First-principles data

According to ωB97X-D3(BJ), an intermediate of the gas-phase ligand exchange Ni(CH2CHCH2)Cp + AlH3 → NiHCp + AlH2(CH2CHCH2) (singlet, with both the old and the new bonds) has a Al-C distance (bond that the reaction forms) of 2.01 Å and a Al-C Mayer bond order (bond that the reaction forms) of 0.91.

At the r2SCAN + T-matrix and Boltzmann transport level, indium-site potassium in bixbyite indium(III) oxide (No. 206) (S6-symmetric In site, charge -2, no free-carrier scattering, 1e20 defects/cm³) (remark: this method missed its lab check on dopants that give free carriers; the defect's scattering is probably a little low; rough, as an atom is too loosely held to be harmonic) shows a lattice thermal conductivity at 300 K (free paths limited by boundaries to 20 nm) of 3.49 W/(m K), a lattice thermal conductivity at 300 K (free paths limited by boundaries to 100 nm) of 5.63 W/(m K) and a lattice thermal conductivity at 300 K (free paths limited by boundaries to 1000 nm) of 9.34 W/(m K).

At the rev-vdW-DF2 level, the Cu(110) slab with a single O-for-Cu substitution at 2.5 Å depth (O relaxes off the site) (remark: this method missed its lab check on pure metals) shows a substitution energy (O taken from gaseous H2O minus H2, Cu returned to solid Cu) of 2.48 eV and a segregation energy (from the like site 3.7 Å deep, negative if this site is favored) of -0.04 eV.

According to PBEsol ΔSCF on r2SCAN+rVV10 geometries, a C atom (bonded to H, N and C, and to Mo of the surface; one of 2 alike) of intact adsorbed pyrrole on clean (110) surface of molybdenum (coverage 0.89 per nm²) (remark: not checked against measurements) has a core-level C 1s binding-energy shift (relative to C bonded to H, N and C in gaseous pyrrole, after adding the adsorbate-free surface's work function) of -1.20 eV.

According to HSE06 at r2SCAN's lattice, a silicon antisite on the hafnium site in hafnium silicate (No. 141) (charge 0, Cs symmetry, local vibrational mode: the 2nd highest of 4, mostly of atoms other than the defect's Si, in a phonon gap) (remark: its lab check passed, but had no case like this; the structure may be metastable in r2SCAN) has a harmonic wavenumber of 821 cm-1.

At the HSE level, missing oxygen atom in amorphous In-Zn oxide with an In-to-Zn atomic ratio of 2:1 (168-atom sample no. 6) (remark: a learned potential made the glass; not checked against measurements; the RPA puts such levels lower in energy) shows a transition level below conduction band (+2/0, between each charge's most stable site) of -0.36 eV.

At the rev-vdW-DF2//r2SCAN+rVV10 level, tetrakis(dimethylamido)hafnium adsorbed on a full inhibitor layer of butylphosphonic acid (bound by BuPO3H2 + OH* → PC4H10O3* + H2O; 3.3 per nm²), less one molecule per cell, on amorphous HfO₂ with 6.7 OH per 100 Å² of surface (1.19 nm² cell) (remark: not checked against measurements; one patch of a glass that a learned potential made) shows a molecular adsorption energy (negative if bound) of -0.86 eV.

According to ωB97M-V//r2SCAN+rVV10, HNMe2 adsorbed on hydroxylated bixbyite Y2O3(111), with 3.1 bridging OH per nm² (coverage 0.52 per nm², intact) (remark: not checked against measurements) has an adsorption energy (negative if bound) of -1.11 eV.

According to LAK with a full core hole on r2SCAN geometries, an O atom (neighbours Ga at 1.95 Å (which has 5 O), Zn at 1.98 Å (4 O), Zn at 2.10 Å (5 O), In at 2.37 Å (6 O)) in a-InGaZnO₄ model prepared by cooling at 270 K/ps (defect-free, quenched sample 4, 1 eV broadening, energy scale calibrated to ZnO's measured peak) (remark: such values missed their lab check; a learned potential made the glass) has an onset of the O K-edge absorption (where the cross-section reaches 0.25 Mb) of 531.99 eV, a centroid of the O K-edge absorption (over 528 to 548 eV) of 538.10 eV, a peak energy of the O K-edge absorption (1st of 3 peaks) of 533.5 eV, a peak energy of the O K-edge absorption (2nd of 3 peaks) of 536.7 eV and a peak energy of the O K-edge absorption (3rd of 3 peaks) of 540.6 eV.

According to r2SCAN+rVV10//rev-vdW-DF2, the formation of MoNF₄* and HF* from Mo(HF)NF₄* on the Mo/N-terminated (001) facet of β-phase Mo₂N (remark: this method puts whole depositions too far uphill; may include the slab's own magnetism) has a reaction energy (each species adsorbed separately) of -1.09 eV.

At the harmonic transition-state theory on rev-vdW-DF2 level, the elementary step C₂H₅* + * → CH₃CH* + H* on C54-TiSi₂(111) with Si termination (remark: this method missed its lab check on barriers) shows a log10 of the forward rate constant in s⁻¹ (200 °C) of 4.7, a log10 of the forward rate constant in s⁻¹ (300 °C) of 6.1, a log10 of the forward rate constant in s⁻¹ (400 °C) of 7.1 and a log10 of the backward rate constant in s⁻¹ (300 °C, per site at unit coverages) of 8.9.

According to harmonic transition-state theory on optB88-vdW//rev-vdW-DF2, the reaction Ta((CH3)3CN)(N(CH3)2)2* → Ta(N(CH3)2)2* + (CH3)3CN* on N-terminated ε-TaN(10-11) (remark: the same calculation in rev-vdW-DF2 missed its lab check on barriers; the saddle has no imaginary mode on a rigid slab) has a log10 of the forward rate constant in s⁻¹ (200 °C) of 1.0, a log10 of the forward rate constant in s⁻¹ (300 °C) of 3.0, a log10 of the forward rate constant in s⁻¹ (400 °C) of 4.4 and a log10 of the backward rate constant in s⁻¹ (300 °C, per site at unit coverages) of 2.8.

According to RPBE//rev-vdW-DF2, Al(CH₃CH(CH₂)CH₃)2 + ScCl₃ → Al(CH₃CH(CH₂)CH₃)2Cl + ScCl₂ (all species adsorbed, Al₃Sc(111), Al/Sc termination) (remark: this method puts whole depositions too far uphill) has a reaction energy (each species adsorbed separately) of 0.82 eV.

At the PBEsol + non-self-consistent spin-orbit coupling on rescaled r2SCAN geometries level, silver (No. 225) (remark: not checked against measurements) shows a bulk ballistic conductance per area at 300 K (along [1-10]) of 0.925 ×10¹⁵ S/m².

According to rev-vdW-DF2, HCOOH on an otherwise clean Co(0001) surface (coverage 1.19 per nm², intact) has a shortest bond from adsorbate O to surface Co of 2.05 Å.

At the r2SCAN+rVV10 level, a single silver adatom on one pseudomorphic layer of Ag on Pt(111) (remark: not checked against measurements; the slab's magnetism may be an artefact; the added element's arrangement is assumed) shows a hopping diffusion barrier in the easiest direction of 0.055 eV.

According to r2SCAN+rVV10, an inhibitor layer of (dimethylamino)trimethylsilane (bound by SiMe3(NMe2) + H* → SiC3H9* + C2H7N) on hydroxylated wurtzite ZnO(0001), with 5.6 bridging OH per nm² (1.44 nm² cell, 0.7 molecules per nm²) (remark: this layer may not form) has a highest occupied level of the slab (relative to vacuum) of -4.50 eV and a lowest unoccupied level of the slab (relative to vacuum) of -2.92 eV.

At the ωB97M-V/SMD//B3LYP-D4 level, the cleavage of the Si–Si bond in the Si cluster model Si(SiH₃)F₂-SiH₃ by aqueous OH⁻ (3 further explicit waters, etchant at 1 mol/L, associative path) (remark: this method missed its lab check; the change with temperature is unreliable) shows a Gibbs energy barrier at 80 °C (largest rise from the reactants or any minimum reached first) of 43.6 kJ/mol and a log10 of the Eyring rate per bond in s⁻¹ (80 °C, 1 mol/L of etchant) of 6.4.

At the r2SCAN+rVV10 level, the etch step (*Si)GeCl3 + *Si-Cl → *Si-*Si + GeCl4(g), where the two that stay were already bonded before the step (GeCl4 leaving, with a neighbour's Cl; once the site has reacted with 2 Cl2; Ge in place of the reacting Si atom) on Si(100)-(2×1), with one Cl on each dimer atom (1.18 nm² cell) (remark: not checked against measurements; includes the strain of a crowded layer) shows a reaction energy (to the separated products, at the best site found) of -0.23 eV and a reaction energy (to the adsorbed products, before desorption) of -0.31 eV.

According to r2SCAN ΔSCF, an O atom (neighbours Zn at 2.05 Å (which has 4 O), Zn at 2.06 Å (4 O), In at 2.13 Å (5 O), In at 2.38 Å (5 O); 2.29 Å from the defect) at an O vacancy holding one H (charge +1; as H on metal; the missing O was bonded to 3 In and 1 Ga; nearest metals Ga at 1.8 Å, In at 2.4 Å, In at 2.5 Å, In at 2.5 Å and Ga at 3.6 Å) in amorphous In-Ga-Zn oxide (In:Ga:Zn = 2:1:2) (remark: not checked against measurements; a learned potential made the glass; without the cell's charged background, about 0.2 eV higher per unit of positive charge) has a core-level O 1s binding-energy shift (relative to its element's mean in the defect-free film) of 0.00 eV.

At the HSE06-D3(BJ)//r2SCAN+rVV10 level, an inhibitor layer of hexamethyldisilazane (bound by SiMe3(NHSiMe3) + H* → SiC3H9* + SiC3H11N) on amorphous Al₂O₃ with 7.2 OH per 100 Å² of surface (1.11 nm² cell) (remark: r2SCAN+rVV10 missed its lab check on layers' densities and losses; one patch of a glass that a learned potential made; the slab has a lower form; this layer may not form) shows a saturation coverage (until sites run out or further molecules gain over 0.5 eV less than the first) of 2.7 molecules per nm².

At the r2SCAN+rVV10 level, Mn adatom on free-standing graphene with a H-passivated six-atom pore (one ring missing), one H on each of the 6 rim atoms (where it lands) (remark: this method missed its lab check) shows a distance from the sheet's mid-plane of 1.75 Å.

According to HSE06 ΔSCF on r2SCAN+rVV10 geometries, an F atom (bonded to W; accepting an H bond from O; one of 4 alike) of intact adsorbed WOF4 on α-cristobalite SiO2(101) with 4.9 single silanols per nm² (coverage 0.61 per nm²) (remark: not checked against measurements) has a core-level F 1s binding-energy shift (relative to F bonded to W in gaseous WOF4) of -1.23 eV.

At the r²SCAN level, F on O's site in amorphous In-Ga-Zn oxide (In:Ga:Zn = 3:1:1) (at an O site originally bonded to Zn at 1.96 Å, Zn at 2.06 Å, In at 2.08 Å, Zn at 2.14 Å, Fermi level at the conduction band minimum, against ½F2 and ½O2) (remark: a learned potential made the glass; not checked against measurements; one site in one model) shows a formation energy (charge +1) of -1.65 eV.

According to PBE0-D3(BJ)//ωB97X-D3(BJ), the InBr₂⁻ + Cl dissociation channel of electron attachment to an isolated InClBr₂ molecule (remark: not checked against measurements) has a thermochemical threshold energy at 0 K of 0.35 eV.

At the HSE06 on r2SCAN+rVV10 geometries level, antipolar orthorhombic (Pbca) Hf0.25Zr0.75O2 with uncompensated vacancies on 4.69% of the O sites (stress-free, one quasi-random Zr24Hf8O61 cell) (remark: not checked against measurements) shows a computed band gap (counting any defect levels) of 2.14 eV.

At the optB88-vdW//rev-vdW-DF2 level, SiH₂Cl(ads) → SiHCl(ads) + H(ads) on the Rh(211) surface (remark: the same calculation in rev-vdW-DF2 missed its lab check; a bond is so stretched that an adsorbate may be little more than its pieces) shows an activation barrier from the adsorbed reactant of 0.00 eV.

At the r2SCAN+rVV10 with HSE06 band edges level, aluminum in an interstitial position in ordered GeSe₀.₇₅S₀.₂₅ (No. 2) (an ordered alloy, with the pure elements as reservoirs) (remark: a lower state may be missing; not checked against measurements) shows a formation energy with Fermi level in mid gap of 0.57 eV and a most stable charge with Fermi level in mid gap of 1 e.

According to scalar-relativistic Hartree-Fock, an isolated pair of neutral Ti and Mn atoms (lowest electronic state found, relative to the separate atoms) (remark: not checked against measurements) has an interaction energy (1.1 Å apart) of 39.66 eV, an interaction energy (1.2 Å apart) of 27.18 eV, an interaction energy (1.3 Å apart) of 19.35 eV, an interaction energy (1.4 Å apart) of 14.12 eV, an interaction energy (1.5 Å apart) of 10.71 eV and an interaction energy (1.6 Å apart) of 8.401 eV.

According to B2GP-PLYP-D3(BJ)//ωB97X-D3(BJ), the gas-phase dissociation SnMe3(OiPr) → SnMe2(OiPr) + CH3 (remark: not checked against measurements) has a bond dissociation energy at 0 K of 2.86 eV.

At the LAK on r2SCAN geometries level, an O atom (bonded to 2 In and 1 Ga; 3.05 Å from the defect) at interstitial H (charge -1; as H on metal; nearest metals Ga at 1.7 Å, In at 1.9 Å, Zn at 2.7 Å, In at 3.1 Å and Zn at 3.2 Å) in amorphous In-Ga-Zn-O (In:Ga:Zn = 1:1:2) (remark: such values missed their lab check; a learned potential made the glass; usually not the lowest form at this charge) shows a quadrupole coupling C_Q of ¹⁷O of 3.74 MHz.

According to PBEsol + transition-state theory with r2SCAN vibrations, the Ti vacancy on the Si/Ti-terminated (010) surface of FeB-type TiSi (ideal cut) (remark: the same calculation in r2SCAN missed its lab check on pure metals' adatoms; this ideal face wouldn't be stable in equilibrium) has a log10 of the defect's own diffusion coefficient in cm²/s at 300 °C (along [001]) of -16.4, a log10 of the surface mass-transport diffusivity δD in cm³/s at 100 °C (along [001], stoichiometric crystal) of -39.8, a log10 of the surface mass-transport diffusivity δD in cm³/s at 300 °C (along [001], stoichiometric crystal) of -28.9 and a log10 of the surface mass-transport diffusivity δD in cm³/s at 400 °C (along [001], stoichiometric crystal) of -25.9.